crystal; space group; system; theory; lattice parameter along the a axis [Å]; c-axis length [Å]; ⟨d⟩ from the doped site to its 12 NNs [Å]; lattice volume change on a per-atom basis [%]
Ni12AgSn3; P4/mmm; Co substituting for Ni (site 1 of 5), 8.33% Co; PBEsol; 3.677; 14.60; 2.570; 0.173